Simulation summary

Compound	Symmetry	System	Functional	Remark	Result
orthorhombic Mg3 N4 W1	Pmn2₁, orthorhombic	Li incorporated on the Mg sublattice, site 2a at 0 0.16 0, in the growth that favours it most	r2SCAN with HSE06 band edges	further charges may be stable	defect formation energy at mid-gap 0.97 eV
tetragonal Bi2 Ca4 O1 (1 1 0) surface	I4/mmm, tetragonal	a half layer of Ca termination above Ca₂Bi₂O	r2SCAN+rVV10	-	calculated surface band gap 1.15 eV
monoclinic F6 Sn1 Zr1 (0 0 1) surface	P2/c, monoclinic	F termination above F and F	r2SCAN+rVV10	-	directionally averaged tensile surface stress 0.9 N/m
alpha-Ga₄GeO₈ (0 0 1) surface	-	O termination above Ga	r²SCAN	-	surface energy 1.43 J/m2